Cu2BiSbSe2S2 (Pmn21); r2SCAN+D4; average volume per atom 22.5 A^3/atom
HfNaS2 (P63/mmc), (10-11) facet; r²SCAN; γ_surf 0.65 J m-2